BaAu$_3$Ge in P4/nmm, No. 129, As as a dilute alloying solute
functional: r2SCAN
remark: it replaces Au
dissolution energy at saturation: 0.27 eV
volume change: -0.3 Å³ per solute atom

ScB$_9$N in R$\bar{3}$m, No. 166, dilute point defect O$_{\mathrm{N}}$
functional: r2SCAN
dissolution energy at saturation: 1.83 eV
volume change: -0.2 Å³ per solute atom

tetragonal MoSi$_2$, Sn as a dilute alloying solute
functional: r2SCAN
remark: it replaces Si
dissolution energy at saturation: 1.56 eV
volume change: 9.4 Å³ per solute atom

rocksalt TaC in Fm$\bar{3}$m, No. 225, Fe as a dilute alloying solute
functional: r2SCAN
remark: it replaces Ta
dissolution energy at saturation: 1.32 eV
volume change: -1.4 Å³ per solute atom
magnetic moment of the solute atom: 3.2 μ_B

NbN in Fm-3m, dilute Cu solute
functional: r2SCAN
remark: it replaces Nb
dissolution energy at saturation: 1.50 eV
volume change: -2.1 Å³ per solute atom

Y7Rh3 in P63mc, dilute Al solute
functional: r2SCAN
remark: it replaces Y
dissolution energy at saturation: 0.78 eV
volume change: -15.1 Å³ per solute atom

TaRu7 in P-6m2, dilute Cu solute
functional: r2SCAN
remark: it replaces Ru
dissolution energy at saturation: 0.40 eV
volume change: -1.5 Å³ per solute atom

CoB in Pnma, No. 62, dilute point defect O$_{\mathrm{B}}$
functional: r2SCAN
dissolution energy at saturation: 6.10 eV
volume change: 4.9 Å³ per solute atom